PBEsol ΔSCF on r2SCAN+rVV10 geometries run on pristine NiSi(010) in the Pnma setting with b as the smallest lattice parameter, Cl atom (in Cl2Sn; bonded to Sn, and to 2 Ni of the surface) of reacted SnCl4 (split into Cl2Sn (on Ni and Si) and 2 × Cl (on Si)), θ = 0.89 nm⁻² (remark: not checked against measurements; the thin slab distorts; the surface is metastable, as it has a lower form; other products may be lower) finished: Cl 2p3/2 XPS chemical shift referenced to Cl bonded to Sn in the free SnCl4 molecule after addition of the adsorbate-free surface's work function = -3.21 eV
PBEsol ΔSCF on r2SCAN+rVV10 geometries run on clean m-HfO2(001), Cl atom (bonded to 2 Hf of the surface) of reacted SiMe3Cl (split into C3H9Si (on O) and Cl (on Hf)), θ = 0.95 nm⁻² (remark: not checked against measurements; the surface is metastable, as it has a lower form; other products may be lower) finished: Cl 2p3/2 core-electron binding energy (CEBE) shift referenced to Cl attached to Si in an isolated Si(CH3)3Cl molecule = -0.95 eV
HSE06 ΔSCF on r2SCAN+rVV10 geometries run on bare Si(100) p(2×2) surface with tilted dimers, Cl atom (in Cl5Si2; bonded to Si; Cl-Si 2.09 Å) of reacted Si2Cl6 (split into Cl5Si2 (on Si) and Cl (on Si)), θ = 0.85 nm⁻² (remark: not checked against measurements; other products may be lower) finished: ΔE_B(Cl 2p3/2) relative to Si-bonded Cl in Si2Cl6 gas = -1.29 eV
PBEsol ΔSCF on r2SCAN+rVV10 geometries run on p(2×2)-O/Ir(111) (0.25 ML, fcc hollow), Cl atom (in AlCl2; bonded to Al) of reacted AlMeCl2 (split into AlCl2 (on Ir and O) and CH3 (on O)), θ = 0.98 nm⁻² (remark: not checked against measurements; other products may be lower) finished: core-level Cl 2p3/2 binding-energy shift (relative to Cl bonded to Al in gaseous AlMeCl2, after adding the adsorbate-free surface's work function) = -1.88 eV